First-principles data

When H interstitial in a stack of monoclinic HfO₂(010) between two TiN(001) electrodes with 7.5 more O per nm² (3.9 Å deep in the electrode from interface 2, areal density 9.4×10¹³ cm⁻²) is calculated with DFT-PBEsol (remark: one site in one model; only metastable here; its own relaxation would lower it; not checked against measurements), the E_f at the electrode's E_F (H₂ molecule reference) is 1.78 eV.